First-principles data

bare W(110) slab, imidazole adsorbed, in-plane cell area 1.13 nm² / transition-state theory on optB88-vdW//r2SCAN+rVV10 (remark: not checked against measurements) / molecular desorption activation energy from the local Arrhenius slope at 250 °C 2.32 eV / log10 k_des (k_des in s⁻¹) for desorption of the intact molecule at 150 °C -8.5 / log10 k_des (k_des in s⁻¹) for desorption of the intact molecule at 250 °C -3.2 / log10 k_des (k_des in s⁻¹) for desorption of the intact molecule at 350 °C 0.3 / log10 k_des (k_des in s⁻¹) for desorption of the intact molecule at 450 °C 2.9
amorphous SiO2 with 4.1 OH/nm², bis(acetylacetonato)dicarbonylruthenium adsorbed on a full inhibitor layer of acetic acid (bound by AcOH + OH* → C2H3O2* + H2O; 3.4 per nm²), in-plane cell area 1.45 nm² / transition-state theory on HSE06-D3(BJ)//r2SCAN+rVV10 (remark: not checked against measurements; crowded by its periodic images; one patch of a glass that a learned potential made; the slab has a lower form; with estimated vibrations) / molecular desorption activation energy from the local Arrhenius slope at 250 °C 0.95 eV / log10 k_des (k_des in s⁻¹) for desorption of the intact molecule at 150 °C 7.4 / log10 k_des (k_des in s⁻¹) for desorption of the intact molecule at 250 °C 9.6 / log10 k_des (k_des in s⁻¹) for desorption of the intact molecule at 350 °C 11.0
bare TiN(100), RuO4 adsorbed on a full inhibitor layer of isopropanol (bound by iPrOH → C3H7O* + ½ H2; 5.0 per nm²), 1.78 nm² cell / transition-state theory on optB88-vdW//r2SCAN+rVV10 (remark: not checked against measurements; with estimated vibrations) / molecular desorption activation energy from the local Arrhenius slope at 250 °C 4.11 eV / log10 k_des (k_des in s⁻¹) for desorption of the intact molecule at 150 °C -31.2 / log10 k_des (k_des in s⁻¹) for desorption of the intact molecule at 250 °C -21.8 / log10 k_des (k_des in s⁻¹) for desorption of the intact molecule at 350 °C -15.4
amorphous HfO2 with 6.7 OH per nm², 2,2,6,6-tetramethyl-3,5-heptanedione (enol) adsorbed, 2.39 nm² cell / transition-state theory on optB88-vdW//r2SCAN+rVV10 (remark: not checked against measurements; one patch of a glass that a learned potential made) / molecular desorption activation energy from the local Arrhenius slope at 250 °C 1.66 eV / log10 k_des (k_des in s⁻¹) for desorption of the intact molecule at 150 °C -0.8 / log10 k_des (k_des in s⁻¹) for desorption of the intact molecule at 250 °C 3.0 / log10 k_des (k_des in s⁻¹) for desorption of the intact molecule at 350 °C 5.5 / log10 k_des (k_des in s⁻¹) for desorption of the intact molecule at 450 °C 7.3
amorphous Al2O3 with 7.2 OH per nm², MoO2Cl2 adsorbed on a full inhibitor layer of pivalic acid (bound by tBuCOOH + OH* → C5H9O2* + H2O; 3.6 per nm²), less one molecule per cell,, 1.11 nm² cell / transition-state theory on HSE06-D3(BJ)//r2SCAN+rVV10 (remark: not checked against measurements; one patch of a glass that a learned potential made; the slab has a lower form; with estimated vibrations) / molecular desorption activation energy from the local Arrhenius slope at 400 °C 1.08 eV / log10 k_des (k_des in s⁻¹) for desorption of the intact molecule at 250 °C 6.8 / log10 k_des (k_des in s⁻¹) for desorption of the intact molecule at 400 °C 9.2 / log10 k_des (k_des in s⁻¹) for desorption of the intact molecule at 550 °C 10.6
amorphous TiO2 with 4.1 OH/nm², tetrakis(dimethylamido)hafnium adsorbed on a full inhibitor layer of butylphosphonic acid (bound by BuPO3H2 + OH* → PC4H10O3* + H2O; 3.4 per nm²), in-plane cell area 1.46 nm² / transition-state theory on rev-vdW-DF2//r2SCAN+rVV10 (remark: not checked against measurements; one patch of a glass that a learned potential made; with estimated vibrations) / molecular desorption activation energy from the local Arrhenius slope at 250 °C 0.78 eV / log10 k_des (k_des in s⁻¹) for desorption of the intact molecule at 150 °C 9.7 / log10 k_des (k_des in s⁻¹) for desorption of the intact molecule at 250 °C 11.5 / log10 k_des (k_des in s⁻¹) for desorption of the intact molecule at 350 °C 12.7
unpassivated, adsorbate-free p(2x2) Si0.5Ge0.5(100) with buckled surface dimers, PH3 adsorbed, in-plane cell area 1.22 nm² / transition-state theory on HSE06-D3(BJ)//r2SCAN+rVV10 (remark: not checked against measurements; one random arrangement of the alloy) / molecular desorption activation energy from the local Arrhenius slope at 250 °C 1.25 eV / log10 k_des (k_des in s⁻¹) for desorption of the intact molecule at 150 °C 0.8 / log10 k_des (k_des in s⁻¹) for desorption of the intact molecule at 250 °C 3.6 / log10 k_des (k_des in s⁻¹) for desorption of the intact molecule at 350 °C 5.6 / log10 k_des (k_des in s⁻¹) for desorption of the intact molecule at 450 °C 6.9
a-Si3N4 surface bearing 4.3 NH2 groups and 4.3 NH groups per nm², butanal adsorbed, in-plane cell area 1.16 nm² / transition-state theory on ωB97M-V//r2SCAN+rVV10 (remark: not checked against measurements; one patch of a glass that a learned potential made; the slab has a lower form) / molecular desorption activation energy from the local Arrhenius slope at 250 °C 0.63 eV / log10 k_des (k_des in s⁻¹) for desorption of the intact molecule at 150 °C 9.4 / log10 k_des (k_des in s⁻¹) for desorption of the intact molecule at 250 °C 10.9 / log10 k_des (k_des in s⁻¹) for desorption of the intact molecule at 350 °C 11.8 / log10 k_des (k_des in s⁻¹) for desorption of the intact molecule at 450 °C 12.5
bare Ru(0001), AlCl3 adsorbed on a full inhibitor layer of aniline (bound by aniline → C6H6N* + ½ H2; 1.9 per nm²), 1.57 nm² cell / transition-state theory on r2SCAN+rVV10 (remark: not checked against measurements; with estimated vibrations) / molecular desorption activation energy from the local Arrhenius slope at 250 °C 2.66 eV / log₁₀ of the Arrhenius prefactor for desorption of the intact molecule, in s⁻¹, at 250 °C 17.1 / log10 k_des (k_des in s⁻¹) for desorption of the intact molecule at 150 °C -14.6 / log10 k_des (k_des in s⁻¹) for desorption of the intact molecule at 250 °C -8.5 / log10 k_des (k_des in s⁻¹) for desorption of the intact molecule at 350 °C -4.4
bare Mo(110) slab, H2 adsorbed on a full inhibitor layer of diethyl sulfide (bound by Et2S → C2H5S* + C2H5*; 2.6 per nm²), in-plane cell area 1.54 nm² / transition-state theory on optB88-vdW//r2SCAN+rVV10 (remark: r2SCAN+rVV10 missed its lab check on layers' densities and losses; the reference surface relaxed to a lower form) / molecular desorption activation energy from the local Arrhenius slope at 250 °C 0.00 eV / log10 k_des (k_des in s⁻¹) for desorption of the intact molecule at 150 °C 11.7 / log10 k_des (k_des in s⁻¹) for desorption of the intact molecule at 250 °C 11.8 / log10 k_des (k_des in s⁻¹) for desorption of the intact molecule at 350 °C 11.7 / log10 k_des (k_des in s⁻¹) for desorption of the intact molecule at 450 °C 11.7
hydroxylated m-ZrO2(-111), bridging OH coverage 4.5 nm⁻², tricarbonyl(trimethylenemethane)ruthenium adsorbed on a full inhibitor layer of acetic acid (bound by AcOH + OH* → C2H3O2* + H2O; 4.5 per nm²), less one molecule per cell,, in-plane cell area 1.33 nm² / transition-state theory on HSE06-D3(BJ)//r2SCAN+rVV10 (remark: not checked against measurements; with estimated vibrations) / molecular desorption activation energy from the local Arrhenius slope at 250 °C 0.89 eV / log10 k_des (k_des in s⁻¹) for desorption of the intact molecule at 150 °C 6.9 / log10 k_des (k_des in s⁻¹) for desorption of the intact molecule at 250 °C 9.0 / log10 k_des (k_des in s⁻¹) for desorption of the intact molecule at 350 °C 10.3
bare Cu(111), RuO4 adsorbed on a full inhibitor layer of trichloro(propyl)silane (bound by Si(nPr)Cl3 → SiC3H7Cl2* + Cl*; 2.0 per nm²), less one molecule per cell,, 1.48 nm² cell / transition-state theory on optB88-vdW//r2SCAN+rVV10 (remark: not checked against measurements; with estimated vibrations) / molecular desorption activation energy from the local Arrhenius slope at 250 °C 2.73 eV / log10 k_des (k_des in s⁻¹) for desorption of the intact molecule at 150 °C -15.5 / log10 k_des (k_des in s⁻¹) for desorption of the intact molecule at 250 °C -9.2 / log10 k_des (k_des in s⁻¹) for desorption of the intact molecule at 350 °C -5.0
Co(0001) with 1 ML of H in fcc hollow sites, butanethiol adsorbed, in-plane cell area 0.84 nm² / transition-state theory on rev-vdW-DF2//r2SCAN+rVV10 (remark: not checked against measurements) / molecular desorption activation energy from the local Arrhenius slope at 250 °C 0.43 eV / log10 k_des (k_des in s⁻¹) for desorption of the intact molecule at 150 °C 11.5 / log10 k_des (k_des in s⁻¹) for desorption of the intact molecule at 250 °C 12.5